DFT results

Task: estimate the HSE06 ΔSCF on r²SCAN+rVV10 geometries result for an F atom (bonded to C, and to Hf of the surface) of intact adsorbed CHF3 on hydroxylated monoclinic HfO2(-111), with 2.3 terminal OH and 2.3 bridging OH per nm² (coverage 0.76 per nm²) (remark: its lab check passed, but had no case like this).
Answer: BE(F 1s) relative to E_vac of the surface prior to adsorption (single-line experimental calibration) 693.37 eV